Simulation summary

Compound; System; Functional; Remark; Result
clean AlN(10-10) surface; "surface Al atom (bonded to 3 N, and to C of the adsorbate; 0.2 Å above the adsorbate-free surface's top heavy atom) beside reacted hexafluorobutadiene (split into 3 × F (on Al) and C4F3 (on Al and N)), coverage 1.08 × 10¹⁴ cm⁻²"; r2SCAN ΔSCF on r2SCAN+rVV10 geometries; "its lab check passed, but had no case like this; its calibration, in a metal, may not carry over; other products may be lower"; E_B(Al 2p3/2) (adsorbate-free surface E_vac = 0, calibrated to one experimental line) 77.93 eV
clean Al(111) surface; "surface Al atom (bonded to 6 Al, and to Pt of the adsorbate; 0.7 Å above the adsorbate-free surface's top heavy atom) beside the adsorbed product of the step Pt(MeCp)Me3 → Pt(MeCp)Me2* + Me*, coverage 0.91 × 10¹⁴ cm⁻²"; PBEsol ΔSCF on r2SCAN+rVV10 geometries; "its lab check passed, but had no case like this; the product may have lower forms"; "binding energy of the Al 2p3/2 photoemission line (zero at the Fermi level, calibrated using one measured line) 72.76 eV; Al 2p3/2 chemical shift referenced to the substrate's own Al 2p3/2 line 0.11 eV"